Computed values

r²SCAN gives Y3Pd2Sn4 (No. 12) an electron occupation of the 5p subshell per tin atom of 2.9 and an occupied Sn 5p band centre relative to EF of -2.86 eV.
r2SCAN+rVV10 predicts that CdSe (cadmium selenide) (No. 160) has a bulk modulus of 54 GPa. Measurements on CdSe (P63mc) find a bulk modulus of 55 GPa.
r2SCAN+rVV10 predicts that C12H18BrNO3 (No. 4) has a mean Bader basin volume V_Bader of C of 8.2 Å³, a mean Bader basin volume V_Bader of H of 6.5 Å³, a mean Bader basin volume V_Bader of O of 16.2 Å³, a mean Bader basin volume V_Bader of N of 11.0 Å³ and a mean Bader basin volume V_Bader of Br of 38.3 Å³.
r²SCAN predicts that NiRh3Ga2 (No. 123) has an electron occupation of the 4p subshell per gallium atom of 2.1 and an occupied Ga 4p band centre relative to EF of -4.54 eV.